formula & space group & case & theory & remark & result \\
\hline
diamond cubic Si & Fd-3m & Mg on Si's site, charge +1, Td symmetry, atom: the defect's Mg, with 4 Si as neighbours & HSE06 at r2SCAN's lattice & - & largest wavenumber from the one-atom partial Hessian (rest of the 64-site supercell frozen, one k-point) 246 cm⁻¹ \\
PO* + * → O* + P* on Al-terminated Al$_{3}$Ta(110), with * a surface site & - & - & harmonic transition-state theory on r2SCAN+rVV10//rev-vdW-DF2 & the same calculation in rev-vdW-DF2 missed its lab check on barriers; the saddle is mainly another motion than the bond's breaking & log10 of the rate constant of the forward reaction in s⁻¹ at 200 °C 10.6; log10 of the rate constant of the forward reaction in s⁻¹ at 300 °C 11.0; log10 of the rate constant of the forward reaction in s⁻¹ at 400 °C 11.2; log10 of the reverse rate coefficient in s⁻¹ per surface site at 300 °C, for unit coverages of the reacting species -2.4 \\
amorphous InGaZnO4 with 6.9 OH per nm² & - & C atom (bonded to O, and to O and Ga of the surface) of intact adsorbed CO, coverage 0.86 per nm² & PBEsol ΔSCF on r2SCAN+rVV10 geometries & its lab check passed, but had no case like this; one small patch, and a learned potential made the glass; the surface is metastable, as it has a lower form; at best metastable, as a reacted form is lower; a bond of the surface opens; less sure, as electrons probably drifted into a level that the hole pulls down & binding energy E$_{b}$ of the carbon 1s level with respect to the vacuum level of the surface without adsorbates (calibrated to one measured line) 292.25 eV \\
aqueous-phase scission of the gallium–antimony bond in Ga(OH)$_{2}$(H$_{2}$O)-SbH$_{2}$ (a molecular model for GaSb) by HBr & - & direct mechanism with no adduct intermediate, 3 additional explicit waters, preformed etchant complex at 1 mol/L & LC-ωPBE-D3(BJ)/SMD//B3LYP-D4 & this method missed its lab check; a lower path may exist; the metal has fewer neighbors than in many solids, so may react far more easily than its film; the metal may hold too few waters; ωB97M-V's barriers on metals are below measured ones & free energy of activation ΔG$_{act}$ (25 °C, max. rise from reactants or any prior minimum) 77.1 kJ mol⁻¹; decadic logarithm of the Eyring–Polanyi rate per bond in s⁻¹ at 25 °C with the pre-formed etchant complex at 1 mol dm⁻³ -0.7 \\
the aqueous equilibrium [WO4]²⁻ + C2H2O4 ⇌ [WO2(C2O4)(OH)2]²⁻ & - & ligand, in any protonation state: oxalate & PBE0-D3(BJ)/SMD//B3LYP-D4 with 12 explicit outer waters & not checked against measurements, and ωB97M-V/SMD's mean absolute error on binding constants is 1.8 log units & common logarithm of the reaction equilibrium constant at 25 °C 9.1 \\
MoSi$_{2}$ & I4/mmm, no. 139 & silicon atoms randomly occupying molybdenum lattice sites, 12.2 defects per 100 lattice sites, i.e. 37% of the Mo sublattice, static lattice, directionally averaged & r2SCAN + Kubo-Greenwood on PBEsol geometries & not checked against measurements; the host has few or slow carriers, so it may be off severalfold; the lattice partly rebuilt itself on relaxing & ρ$_{res}$ 213 μΩ·cm; ratio of residual resistivity ρ$_{0}$ to defect content 18 μΩ cm per % of sites \\
oxygen vacancy near the a-HfO$_{2}$/a-In$_{2}$O$_{3}$ interface & - & 2.6 Å into the amorphous In2O3 from interface 2, total charge +1, reaction: H in the O vacancy → the vacancy + H on a nearby anion & r²SCAN & one path at one site in one model; may include a change elsewhere in the stack; not checked against measurements & forward energy barrier 1.22 eV \\
bare TiN(100) slab & - & reaction SiMe3(NHSiMe3) → SiMe3* + NHSiMe3* (SiMe3(NHSiMe3) = hexamethyldisilazane), A = 1.16 nm², P = 10 Pa & transition-state theory on rev-vdW-DF2//r2SCAN+rVV10 & this method missed its lab check on sticking probabilities; crowded by its periodic images & E$_{a}$(from adsorbed state, 250 °C) in the Arrhenius rate law 1.35 eV; decadic logarithm of the rate coefficient in s⁻¹ for reaction out of the adsorbed state at 250 °C -1.6; log10 of the reverse rate constant in s⁻¹ at 250 °C -0.1; log10 of forward reaction events per site per second at 250 °C, disregarding the reverse reaction -9.4 \\
two-atom system of uncharged N and Hf in free space & - & lowest electronic state found, head-on collision, vs. center-of-mass energy & scalar-relativistic PBE0 & not checked against measurements; lacks spin-orbit coupling, which matters here & minimum approach distance at an energy of 1 eV 1.329 Å; minimum approach distance at an energy of 3 eV 1.290 Å; minimum approach distance at an energy of 10 eV 1.194 Å; minimum approach distance at an energy of 30 eV 1.047 Å; minimum approach distance at an energy of 100 eV 0.847 Å \\
In$_{2}$O$_{3}$ with an amorphous structure & - & In atom (bonded to 5 O; to 6 O without the defect; 2.59 Å from the defect) at an O vacancy (charge +2; the missing O was bonded to 4 In; nearest metals In at 2.5 Å, In at 2.6 Å, In at 2.6 Å, In at 2.8 Å and In at 3.3 Å) & LAK on r2SCAN geometries & such values missed their lab check, which had only other elements; a learned potential made the glass & ¹¹⁵In NMR quadrupolar coupling parameter C_Q 296 MHz \\
NH$_{2}$/NH-terminated amorphous Si$_{3}$N$_{4}$ (4.3 NH$_{2}$/nm², 4.3 NH/nm²) & - & reaction N-H* + MoOF4 → N-MoOF3* + HF at a full inhibitor layer of acetic acid (bound by AcOH + NH2* → C2H3O2* + NH3; 4.3 per nm²), A = 1.16 nm², P = 10 Pa & transition-state theory on r2SCAN+rVV10 & not checked against measurements; its edge-sharing tetrahedra may be unusually reactive; one patch of a glass that a learned potential made; the slab has a lower form; with estimated vibrations & Arrhenius activation energy for product desorption into the gas phase at 400 °C 0.53 eV; log₁₀ of the Arrhenius prefactor for desorption of the gaseous reaction product, in s⁻¹, at 400 °C 14.2; log10 of the first-order rate constant for desorption of the gaseous product in s⁻¹ at 400 °C 10.2 \\
interstitial Ga solute atom in hydrogen-containing amorphous silicon nitride (SiN:H, 20% H) & - & charge state q = +1, arithmetic mean over cells & r2SCAN+rVV10 on r2SCAN geometries & not checked against measurements; the glass is a bond-switching model; a lower path may be missing; the guest binds to a flaw of the glass in some cells & ΔE‡ for 10 Å migration from the lowest-energy site 2.18 eV \\
reaction Ti(cyclo[CCHCHCHCH])* → Ti* + cyclo[CCHCHCHCH]* on Si-terminated C54-TiSi2(111) precovered with 2.2 Ti(Cp) per nm² & - & surface cell area 1.82 nm² & r2SCAN+rVV10//rev-vdW-DF2 & the same calculation in rev-vdW-DF2 missed its lab check on clean surfaces' barriers; the program warned about an electronic state; only an estimate, as no saddle converged & reverse E$_{a}$ relative to isolated adsorbed products 0.27 eV \\
alpha-quartz SiO$_{2}$ & P3$_{2}$21, no. 154 & migration of the K interstitial, path: the lowest for long-range travel along one line, charge +1 & PBEsol & depends on the cell's size; not checked against measurements & ΔV$_{m}$ (> 0 if the migration barrier rises under compression) 4.0 Å3; rate of change of the diffusion barrier with equibiaxial tensile strain in the (001) plane -24 meV/%; smallest signed change in migration barrier per unit tensile strain over all orientations, uniaxial stress along [100] -54 meV/%; max. dE_m/dε over orientations (uniaxial stress ∥ [100], tensile ε > 0) 21 meV/% \\
reaction RhCl(CO)$_{3}$(g) + e⁻ → Rh(CO)$_{3}$(g) + Cl⁻(g) & - & - & B2GP-PLYP-D3(BJ)//ωB97X-D3(BJ) & not checked against measurements & thermodynamic threshold (T = 0 K) 0.08 eV \\
Cu & Fm-3m & Na on Cu's site & r²SCAN & not checked against measurements & E$_{sol}$(Na) vs. bulk Na 1.59 eV \\
baddeleyite-type HfO$_{2}$ & - & point defect Sr$_{Hf}$, overall spin moment 1 μB when the defect charge is -1, 0 μB when it is -2 & HISS & one charge is never the lowest (negative U); such values missed their lab check & free-to-bound emission linewidth at 0 K (electron capture in charge state -1) 0.65 eV \\
KIn$_{4}$ & I4/mmm, no. 139 & r2SCAN-relaxed structure & LAK + Boltzmann transport with a constant relaxation time & the same calculation in r2SCAN missed its lab check on Hall coefficients for a constant mean free path; the mean Hall coefficient's sign depends on the scattering that is assumed; so anisotropic that a polycrystal's value can lie far from the mean & ordinary R$_{H}$ at 295 K (H ∥ a, low-field limit, negative if electron-like) -2.13 ×10⁻¹⁰ m³/C; low-field ordinary Hall coeff. (295 K, B ∥ c, n-type negative) 1.96 ×10⁻¹⁰ m³/C; orientation-averaged normal Hall coefficient at 295 K (low field, negative for n-type conduction) -0.769 ×10⁻¹⁰ m³/C \\
HfSiO$_{4}$ & I4$_{1}$/amd, no. 141 & Vac$_{O}$–Vac$_{O}$ complex, minimum-energy configuration at every charge state & r²SCAN & the supercell may bias an open shell's anisotropy; not checked against measurements & lowest of the three principal elastic dipole components, charge +1, Fermi level pinned to the VBM (positive = lattice dilation) -10.4 eV; middle principal elastic dipole moment at charge +1, Fermi level at VBM (sign convention: positive expands the crystal) -5.4 eV; highest principal component of the elastic dipole tensor, P$_{max}$ (charge state +1, Fermi level at the valence band maximum, positive for expansion of the host) -0.1 eV \\
bare ruthenium (0001) substrate & - & band of the symmetric N-H stretch of NH2 bonded to two Ru (one mode per cell) at the reacting site after the step NH3 → NH2* + H* (NH3 dissociates at a bond to H), cell area 1.0 nm² & PBEsol & not checked against measurements; the product may have lower forms & absolute IR intensity A per cell (E-field perpendicular to the surface) 1.5 km/mol \\
HCl attack on a GeF$_{3}$-OSiH$_{3}$ cluster representing oxidized SiGe with Ge–O bond rupture in aqueous medium & - & extra explicit H2O: 3, etchant: 1 mol/L, preassociated, mechanism: associative & ωB97M-V/C-PCM//B3LYP-D4 & this method missed its lab check; no saddle was found, so a constrained structure stands in for it; in ωB97M-V/SMD it lies below a neighboring minimum, so is no barrier from that side & relative Gibbs energy of TS1 (Ge-Cl formation, 25 °C, separated reactants taken as zero) 31.0 kJ mol⁻¹ \\
2H-MoSe$_{2}$ & - & point defect In$_{Mo}$, μ$_{i}$ = μ$_{i}$(pure element) for every species & HSE06 & a hybrid suits this metal reservoir poorly; not checked against measurements & formation energy for E$_{F}$ in the middle of the band gap 4.32 eV; most stable charge state with the Fermi level at midgap -1 e; formation energy in the 0 charge state with the Fermi level at the valence band maximum 4.51 eV; formation energy in the -1 charge state with the Fermi level at the valence band maximum 5.03 eV; formation energy in the -2 charge state with the Fermi level at the valence band maximum 6.15 eV \\
amorphous phase of In-Ga-Zn-O with 1:3:2 cation stoichiometry & - & Zn atom (bonded to 5 O; 2.36 Å from the defect) at interstitial H (charge -1; as a hydroxyl; nearest metals Zn at 2.4 Å, Zn at 2.5 Å, Zn at 2.8 Å, In at 2.9 Å and Ga at 2.9 Å) & HSE06 on r2SCAN geometries & such values missed their lab check; a learned potential made the glass; metals trap two of the electrons, and in HSE06 such forms are almost never as stable as charge +1 & electric quadrupole interaction constant C_Q(⁶⁷Zn) -22.1 MHz \\
4H-SiC & - & Ti$_{Si}$–Vac$_{C}$ complex, 4H polytype, charge -1, spin 1/2, on the hexagonal site of C and the quasi-cubic site of Si, about Cs symmetry, nucleus: Ti with 3 C at 2.07 to 2.19 Å and 1 Si at 2.63 Å, part of the defect and with the most spin & HSE06 & transition-metal guests' couplings missed their lab check; much of the isotropic part may be the PAW potential's error; the orbital term is left out, and may be large & isotropic hyperfine parameter a for ⁴⁷Ti -0.27 MHz \\